First-principles data

Q: What does MS2 give for a nanosheet of ordered InTe$_{0.5}$S$_{0.5}$?
A: The ionization potential (IP) is 5.37 eV.

Task: estimate the MACE-MPA-0 (machine-learned potential) result for HfTiO4 (C2).
Answer: volume per atom 13.1 Å3/atom